First-principles data

GaP(110) with an Y overlayer by r2SCAN with HSE06 band edges (remark: this method failed a lab check: a barrier's change between two contacts on one III–V crystal; this method failed a lab check: a barrier's change between two nitrides or other such compounds on Si or Ge) → electron injection barrier 1.10 eV, hole injection barrier 1.13 eV
P42/nmc HfO2(001), distorted by relaxation, on Pnma NiSi(001) by r2SCAN+rVV10 (remark: this method missed its lab check) → out-of-plane static dielectric constant of the film material (bulk value) 16.9, clamped-ion bulk permittivity of the film material in the film thickness direction 4.48
Ti-terminated 211 MAX-type Ti2GaC(0001)–Sn(100) interface by r2SCAN+rVV10 → work of separation W_sep 3.37 J/m^2, W_ad (capped at 2γ_metal) 1.19 J/m^2, equilibrium contact angle 0 °, interfacial spacing d 2.32 Å
ScPt on 6H-SiC(0001) by r2SCAN with HSE06 band edges (remark: this method failed its lab check) → electron injection barrier 1.30 eV, hole injection barrier 1.61 eV